Calculated properties

compound, system, theory, sum of IAO charges on the outer-shell water molecules [e]
[AuBr(H2O)] (solvent: water), "linearly coordinated, singlet spin state", ωB97M-V/SMD//B3LYP-D4 with 12 explicit outer waters, 0.16
[Ru(HO2)3(H2O)3]⁺(aq), "octahedral, singlet, ligand bound by 3 O, protonated at O ×3; ligand, in any protonation state: peroxide", ωB97M-V/SMD//B3LYP-D4 with 12 explicit outer waters, 0.51
aqueous [Pb(C4H5O6)(H2O)3]⁺, "seesaw, singlet, ligand bound by 1 carboxyl O, protonated at alcohol O ×2 and carboxyl O; ligand, in any protonation state: L-tartrate", ωB97M-V/SMD//B3LYP-D4 with 12 explicit outer waters, 0.25
[MoO(C2H3O2)(OH)2(H2O)2] (solvent: water), "octahedral, doublet, ligand bound by 1 carboxyl O; ligand, in any protonation state: acetate", ωB97M-V/SMD//B3LYP-D4 with 12 explicit outer waters, 0.15
[Mn(NO3)2(H2O)4] (solvent: water), "pentagonal bipyramidal, sextet, ligand bound by 3 O; ligand, in any protonation state: nitrate", ωB97M-V/SMD//B3LYP-D4 with 12 explicit outer waters, 0.16